First-principles data

| compound | space group | case | functional | remark | result |
|---|---|---|---|---|---|
| VMo3(110) surface | No. 225 | 6.5 Å thick | r2SCAN+SOC | doubtful | mean density of states in a window of roughly ±0.2 eV centred on E_F 1.109 states/eV per atom |
| Ag4Sn(101) surface | No. 87 | 10.6 Å thick | r²SCAN | - | mean density of states in a window of roughly ±0.2 eV centred on E_F 0.275 states/eV per atom |
| ScAu3 | Pmmn | (100) surface, 7.2 Å film | GGA-PBEsol | - | mean density of states in a window of roughly ±0.2 eV centred on E_F 0.379 states/eV per atom |
| ordered Hf0.5Zr0.5Si | No. 123 | - | LDA (VWN) | - | mean density of states in a window of roughly ±0.2 eV centred on E_F 0.249 states/eV per atom; mean Fermi velocity ⟨v_F⟩ 3.813 10⁵ m/s |
| WNi3Zn2(101) surface | No. 123 | 12.9 Å thick | AM05 | - | mean density of states in a window of roughly ±0.2 eV centred on E_F 0.580 states/eV per atom |
| Pt2ZnGe2(11-20) surface | No. 164 | 8.6 Å thick | GGA-PBEsol | - | mean density of states in a window of roughly ±0.2 eV centred on E_F 0.301 states/eV per atom |
| Pd3AgZn(001) surface | No. 12 | 7.0 Å thick | GGA-PBEsol | - | mean density of states in a window of roughly ±0.2 eV centred on E_F 0.492 states/eV per atom |
| Ir2Rh | P-3m1 | (10-10) surface, 9.3 Å film | HSE | - | mean density of states in a window of roughly ±0.2 eV centred on E_F 0.887 states/eV per atom |
| Ti4FeZn | P4/mmm | (110) surface, 10.4 Å film | HISS | - | mean density of states in a window of roughly ±0.2 eV centred on E_F 0.522 states/eV per atom |
| HfPtSe3Te | No. 8 | two-dimensional crystal, 2-layer | vdW-DF2 | - | mean density of states in a window of roughly ±0.2 eV centred on E_F 0.154 states/eV per atom |
| Fe3Co4 | - | film, in (001) orientation,, approximately 10 Å thick, {100} in cubic notation, with nickel replacing the outermost cobalt | r²SCAN | - | mean density of states in a window of roughly ±0.2 eV centred on E_F 0.845 states/eV per atom; spin polarisation near the Fermi level -68.97 %; maximum spin magnetic moment on a single atom 3.116 Bohr magnetons |
| Cr2Rh2C(10-11) surface | No. 166 | 7.0 Å thick | GGA-PBEsol | - | mean density of states in a window of roughly ±0.2 eV centred on E_F 1.038 states/eV per atom; spin polarisation near the Fermi level 2.76 %; maximum spin magnetic moment on a single atom 1.026 Bohr magnetons |
| KTiS2(11-20) surface | No. 160 | 5.3 Å thick | TM | - | mean density of states in a window of roughly ±0.2 eV centred on E_F 0.361 states/eV per atom |
| Sr2PtAl | No. 160 | - | optB88-vdW | - | mean density of states in a window of roughly ±0.2 eV centred on E_F 0.796 states/eV per atom; mean Fermi velocity ⟨v_F⟩ 4.267 10⁵ m/s |
| TaPd2Zn | No. 123 | - | GGA-PBEsol | - | mean density of states in a window of roughly ±0.2 eV centred on E_F 0.474 states/eV per atom; mean Fermi velocity ⟨v_F⟩ 5.362 10⁵ m/s; G_H 80.95 GPa; VRH Young's modulus 213.3 GPa; single-crystal elastic constant C11 333.0 GPa; single-crystal elastic constant C12 103.6 GPa |
| Fe | R-3m | (0001) surface, 7.7 Å film | DFT-LDA | - | mean density of states in a window of roughly ±0.2 eV centred on E_F 1.615 states/eV per atom; spin polarisation near the Fermi level -0.57 %; maximum spin magnetic moment on a single atom 0.770 Bohr magnetons |
| Hf4NbN5(001) surface | No. 87 | 6.7 Å thick | HSE | doubtful | mean density of states in a window of roughly ±0.2 eV centred on E_F 0.182 states/eV per atom |
| Mg3RhCu2 | - | (110) film, about 9 Å thick, with Zn for the outermost Mg | GGA-PBEsol | doubtful | mean density of states in a window of roughly ±0.2 eV centred on E_F 0.527 states/eV per atom |
| Sr2PtZn(100) surface | No. 11 | 11.5 Å thick | r2SCAN+SOC | doubtful | mean density of states in a window of roughly ±0.2 eV centred on E_F 0.454 states/eV per atom |
| WSb2S(010) surface | No. 12 | 6.4 Å thick | r2SCAN+SOC | - | mean density of states in a window of roughly ±0.2 eV centred on E_F 0.365 states/eV per atom |
| ThNiAl(10-10) surface | No. 189 | 12.0 Å thick | GGA-PBEsol | - | mean density of states in a window of roughly ±0.2 eV centred on E_F 0.703 states/eV per atom |
| Y3NiIn5 | - | film, in (10-10) orientation,, thickness t ≈ 13 Å (ordered-cell indices), Ga substitution at the outermost In sites | HISS | - | mean density of states in a window of roughly ±0.2 eV centred on E_F 0.364 states/eV per atom |
| Ru2CoCuAl4 | P4mm | - | LDA+SOC | - | mean density of states in a window of roughly ±0.2 eV centred on E_F 0.532 states/eV per atom; maximum spin magnetic moment on a single atom 0.028 Bohr magnetons |
| HfTiMnRh | No. 99 | - | HSE | - | mean density of states in a window of roughly ±0.2 eV centred on E_F 0.143 states/eV per atom |